We ran PBE0@PBE on Br3 I3 Rb2 S1 (space group R3m) (+3% [0001]/[1-100] shear strain) and found that its calculated band gap is 2.2 eV.